Simulation summary

Crystal	Symmetry	System	Functional	Formation energy [eV per atom]
YOI	#129	two-dimensional structure, 1 layer	PBE+D3(BJ)	-2.9
Ti2S2Se	P-3m1	-	PBE+D3(BJ)	-1.0